{"compound": "CrRu2", "space_group": "Pnma", "system": "(100) surface, 10.3 Å film", "method": "DFT (LDA)", "remark": "doubtful: it includes the strain energy of another functional's geometry", "surface energy σ [J/m^2]": 3.63}
{"compound": "BeHgZnS3", "space_group": "Imm2", "system": "(100) surface, 7.4 Å film", "method": "DFT (LDA)", "calculated E_g [eV]": 1.26}
{"compound": "Zn5Mg3O8", "space_group": "R3m", "method": "vdW-DF3-opt2", "calculated width of the largest electronic gap close to E_F [eV]": 1.109, "calculated E_gap (HOMO-LUMO) [eV]": 1.109}
{"compound": "Sn2Pd4La(001) surface", "space_group": "P42/mnm", "system": "4.2 Å thick layer", "method": "DFT-HSE06", "remark": "doubtful: it includes the strain energy of another functional's geometry", "surface energy σ [J/m^2]": 1.15}
{"compound": "V4CaO10", "space_group": "Pm", "system": "substitutional zirconium on the vanadium site (Zr(V)) (site 1 of 4), on 1 of 8 sublattice sites", "method": "DFT-r2SCAN", "remark": "doubtful: the result may have an error that comes from the set-up or the analysis", "near-E_F spin polarization [%]": -0.69, "net spin magnetic moment per cell [μB]": 0.654}
{"compound": "GaNi4Zr2Sb(10-10) surface", "space_group": "P-3m1", "system": "3.6 Å thick layer", "method": "DFT-HSE06", "calculated E_g [eV]": 0.00}
{"compound": "NbTa3C2N2", "space_group": "P-6m2", "method": "PET-OMat-S (machine-learned potential)", "Hill shear modulus [GPa]": 166.9, "VRH Young's modulus [GPa]": 422.2, "c11 [GPa]": 519.8, "c12 [GPa]": 165.4, "c13 [GPa]": 166.4, "c33 [GPa]": 671.7}
{"compound": "ZnNi3La2Si4", "space_group": "P-4m2", "system": "neutral silicon-on-nickel antisite defect (Si(Ni)) (4-fold site), cell size N_atoms = 30", "method": "BEEF-vdW", "density of states N(E) averaged over approximately E_F ± 0.4 eV [states/eV per atom]": 0.370}
{"compound": "Co3Ir4Fe", "space_group": "C2/m", "system": "substitutional ruthenium on the iridium site (Ru(Ir)), on 1 of 16 sublattice sites", "method": "optPBE-vdW", "density of states N(E) averaged over approximately E_F ± 0.4 eV [states/eV per atom]": 1.401, "near-E_F spin polarization [%]": -2.52, "net spin magnetic moment per cell [μB]": 17.7, "largest atomic spin magnetic moment [μB]": 2.401}
{"compound": "A15 AuTa3", "system": "substitutional platinum on the tantalum site (Pt(Ta)), on 1 of 24 sublattice sites", "method": "r2SCAN+rVV10", "substitutional energy [eV]": -0.91}
{"compound": "inverse Heusler AlFeMn2", "method": "DFT-PBEsol", "remark": "doubtful", "volume per atom [Å³ per atom]": 11.3}
{"compound": "Mo5NbTa2", "space_group": "I4/mmm", "system": "substitutional hafnium on the niobium site (Hf(Nb)), on 1 of 4 sublattice sites", "method": "DFT-HSE06", "density of states N(E) averaged over approximately E_F ± 0.4 eV [states/eV per atom]": 0.506}
{"compound": "GdPtSi", "space_group": "I41md", "system": "(110) surface, 4.3 Å film", "method": "DFT-PBEsol", "density of states N(E) averaged over approximately E_F ± 0.2 eV [states/eV per atom]": 1.539, "near-E_F spin polarization [%]": -42.97, "largest atomic spin magnetic moment [μB]": 6.912}
{"compound": "Al3Cu2Pt3", "space_group": "P4mm", "system": "neutral platinum-on-aluminum antisite defect (Pt(Al)) (next to 6 Al, 4 Cu and 2 Pt), cell size N_atoms = 32", "method": "optB88-vdW", "density of states N(E) averaged over approximately E_F ± 0.4 eV [states/eV per atom]": 0.374}
{"compound": "Mg5SrSe6", "space_group": "C2/m", "method": "DFT (LDA)", "directional harmonic mean hole mass ⟨1/m_h*⟩⁻¹ [mₑ]": 0.344}
{"compound": "Ga3NiBa(100) surface", "space_group": "I4mm", "system": "11.0 Å thick layer", "method": "DFT-r2SCAN", "density of states N(E) averaged over approximately E_F ± 0.2 eV [states/eV per atom]": 0.654}
{"compound": "Al8RuOs2Fe", "space_group": "Pm", "method": "PET-OMat-S (machine-learned potential)", "polycrystalline transverse sound velocity [km/s]": 3.307, "Debye temperature (elastic) [K]": 455.9}
{"compound": "CdAs2", "space_group": "I4122", "system": "substitutional tantalum on the cadmium site (Ta(Cd)), on 1 of 8 sublattice sites", "method": "DD-RSH-CAM", "remark": "doubtful: the moment doesn't fit the electron count, so bands are partly filled on this k-mesh", "calculated E_gap (HOMO-LUMO) [eV]": 0.000, "net spin magnetic moment per cell [μB]": 2, "largest atomic spin magnetic moment [μB]": 1.142}
{"compound": "NbSe4", "space_group": "P4/mcc", "system": "(100) surface, 5.9 Å film", "method": "DFT-HSE06", "remark": "doubtful", "calculated minimum direct band gap [eV]": 0.697}
{"compound": "Bi3AsSe3(010) surface", "space_group": "P21/m", "system": "10.5 Å thick layer", "method": "DFT-r2SCAN", "conduction band minimum below the vacuum level [eV]": 4.54}
{"compound": "Bi3Ga3Zr10", "space_group": "P-62m", "system": "neutral gallium-on-zirconium antisite defect (Ga(Zr)) (next to 3 Bi, 2 Ga and 10 Zr), 32 atoms per supercell, pure elements as reference", "method": "DFT (LDA)", "remark": "doubtful: it includes the strain energy of another functional's geometry", "defect formation energy [eV]": 0.34}
{"compound": "Sc5AsTe5", "space_group": "C2/m", "system": "(100) surface, 12.0 Å film", "method": "DFT-HSE06", "work function φ [eV]": 3.82}
{"compound": "Al6MnTa6", "space_group": "R-3m", "method": "PBEsol+DMFT", "remark": "not the ground state", "max. long-lived d moment (PM state) [μB]": 2.500, "max. instantaneous d moment [μB]": 2.890}
{"compound": "In5FeSc", "space_group": "Pmmm", "method": "DFT-r2SCAN", "length of lattice vector a [Å]": 4.537, "lattice constant b [Å]": 4.543, "lattice parameter c [Å]": 7.382}